| compound | case | theory | remark | result |
|---|---|---|---|---|
| niobium-doped α-Ga₂O₃ (R-3c), 3.12% Ga-site substitution, 1.3×10²¹ cm⁻³ | without spin-orbit coupling, periodic arrangement of neutral dopant atoms, undoped bulk r2SCAN cell dimensions | r2SCAN | the same calculation in HSE06 missed its lab check; the band is ill-defined, so it's taken as rigid; dopant states pin the Fermi level, so the carrier count is an estimate | Fermi level above the valence band edge 4.035 eV |
| R3m phase of InGaZnO₄ with lanthanum impurities occupying 6.25% of the zinc lattice sites (7.7×10²⁰ per cm³) | crystal with separate Ga and Zn layers, neutral dopants in a periodic supercell, undoped r2SCAN lattice parameters, without SOC | r2SCAN | the same calculation in HSE06 missed its lab check | Fermi level above the valence band edge 2.824 eV; rise of the absorption edge 1.083 eV; optical effective mass of the electrons 0.396 m_e; unscreened plasma energy 1.63 eV |
| wurtzite-phase CdSe (P6_3mc) with an Al concentration of 2.4×10²⁰ cm⁻³ (1.39% of the Cd sites) | ordered neutral dopants, r2SCAN+rVV10 lattice parameters of the pristine host, spin-orbit coupling neglected | LAK on r²SCAN geometries | the same calculation in HSE06 missed its lab check | Fermi level above the valence band edge 2.196 eV; rise of the absorption edge 0.817 eV; optical effective mass of the electrons 0.270 m_e; unscreened plasma energy 1.12 eV |
| Zn₂SnO₄ (P₄₁₂₂) doped with Ce on 3.12% of the Zn sites (7.7×10²⁰ cm⁻³) | charge-neutral periodic doping, site bonded to 4 oxygen atoms, cell fixed to the undoped r2SCAN lattice, no spin-orbit interaction | r2SCAN | the same calculation in HSE06 missed its lab check; the relaxation didn't fully converge; the Fermi level is uncertain | Fermi level above the valence band edge 3.016 eV; rise of the absorption edge 1.005 eV |